Compound	Symmetry	Functional	Bulk modulus [GPa]
TaNi4Pd	F-43m	r²SCAN	243
Ca2PtGa3 intermetallic	P63/mmc	r²SCAN	80
scandium nickel telluride (Sc5Ni2Te)	I4/mcm	r²SCAN	80
YPd2In intermetallic	P63/mmc	r²SCAN	109